Simulation summary

GaBAs2 (No. 115) was studied in MACE-MPA-0 (machine-learned potential), where its bulk modulus equals 80 GPa.
CoPt2Pd5 (No. 139) was studied in EAM (force field), where its bulk modulus equals 236 GPa.
Ti2TaVGe2 (No. 71) was studied in r2SCAN meta-GGA, where its bulk modulus equals 160 GPa.
Within r2SCAN meta-GGA, BaMgAu (No. 129) is found to have a bulk modulus of 17 GPa.
BaRuO3 (No. 11) was studied in GGA-PBEsol, where its bulk modulus equals 132 GPa.
Sr2UNiO6 (No. 225) was studied in CHGNet 0.3.0 (machine-learned potential), where its bulk modulus equals 122 GPa.
Within PET-OMat-S (machine-learned potential), CaMg2AsSb (No. 156) is found to have a bulk modulus of 43 GPa.
GdF3 (No. 176) was studied in GGA-PBEsol, where its bulk modulus equals 68 GPa.